* Sc4AuGa3 in P4/mmm, 197Au Mössbauer spectrum: r²SCAN Au quadrupole splitting -0.12 mm/s
* Ba8Ag3Au2 in Cmmm, 197Au Mössbauer spectrum: r²SCAN Au quadrupole splitting 0.58 mm/s, Vzz(Au) 5.14 ×10²¹ V/m², ηQ(Au) 0.66
* Co3Ni12Ir in P4/mmm, 193Ir Mössbauer spectrum: r²SCAN Ir quadrupole splitting -0.55 mm/s, Vzz(Ir) -3.59 ×10²¹ V/m², ηQ(Ir) 0.00
* tetragonal Cu2IrGa in P4/mmm, 193Ir nuclear gamma resonance (NGR) spectrum: r²SCAN Ir quadrupole splitting -2.81 mm/s, Vzz(Ir) -18.2 ×10²¹ V/m², ηQ(Ir) 0.00
* monoclinic SrIrIn in C2/m, 193Ir nuclear gamma resonance (NGR) spectrum: r²SCAN Ir quadrupole splitting 0.81 mm/s, Vzz(Ir) 5.16 ×10²¹ V/m², ηQ(Ir) 0.33
* Ca2RuIrO6 in C2/m, 193Ir Mössbauer spectrum: r²SCAN Ir quadrupole splitting -3.07 mm/s, Vzz(Ir) -18.7 ×10²¹ V/m², ηQ(Ir) 0.64
* IrF4 in P212121, 193Ir Mössbauer spectrum: r²SCAN Ir quadrupole splitting -3.79 mm/s, Vzz(Ir) -24.4 ×10²¹ V/m², ηQ(Ir) 0.17
* NaAuS2 in P21/c, 197Au Mössbauer spectrum: r²SCAN Au quadrupole splitting 2.34 mm/s, Vzz(Au) 21.9 ×10²¹ V/m², ηQ(Au) 0.22
* monoclinic IrPd3B2 in C2/m, 193Ir nuclear gamma resonance (NGR) spectrum: r²SCAN Ir quadrupole splitting -3.82 mm/s, Vzz(Ir) -24.0 ×10²¹ V/m², ηQ(Ir) 0.44
* orthorhombic La4Rh3Au in Pmm2, 197Au nuclear gamma resonance (NGR) spectrum: r²SCAN Au quadrupole splitting 2.34 mm/s, Vzz(Au) 21.8 ×10²¹ V/m², ηQ(Au) 0.23
* monoclinic Co2Ni6Ir in C2/m, 193Ir nuclear gamma resonance (NGR) spectrum: r²SCAN Ir quadrupole splitting 0.71 mm/s, Vzz(Ir) 4.31 ×10²¹ V/m², ηQ(Ir) 0.69
* YIrPO in P4/nmm, 193Ir Mössbauer spectrum: r²SCAN Ir quadrupole splitting 0.60 mm/s, Vzz(Ir) 3.90 ×10²¹ V/m², ηQ(Ir) 0.00
* monoclinic IrPtBi6 in C2/m, 193Ir nuclear gamma resonance (NGR) spectrum: r²SCAN+rVV10 Ir quadrupole splitting -0.20 mm/s, Vzz(Ir) -1.12 ×10²¹ V/m², ηQ(Ir) 0.94
* tetragonal Sr2Ag4AuZn3 in P-4m2, 197Au nuclear gamma resonance (NGR) spectrum: r²SCAN Au quadrupole splitting 0.90 mm/s, Vzz(Au) 8.45 ×10²¹ V/m², ηQ(Au) 0.00
* Ti4NiAu in P4/mmm, 197Au Mössbauer spectrum: r²SCAN Au quadrupole splitting -1.84 mm/s, Vzz(Au) -17.4 ×10²¹ V/m², ηQ(Au) 0.00
* hexagonal DyAuSn in P6_3mc, 197Au nuclear gamma resonance (NGR) spectrum: r²SCAN Au quadrupole splitting 0.36 mm/s, Vzz(Au) 3.38 ×10²¹ V/m², ηQ(Au) 0.00